| crystal | system | method | effective coordination number (ECN) of Lu | average length of bonds to Lu [Å] | effective coordination number (ECN) of Hf | average length of bonds to Hf [Å] | effective coordination number (ECN) of O | average length of bonds to O [Å] |
|---|---|---|---|---|---|---|---|---|
| Lu-doped polar orthorhombic HfO2 (Pca2₁) with Lu on 6.25% of cation sites and charge-compensating vacancies on 1.56% of O sites | (111) film at 0% biaxial strain, one quasi-random Hf30Lu2O63 cell | r²SCAN+rVV10 | 6.3 | 2.215 | 6.7 | 2.129 | 3.4 | 2.132 |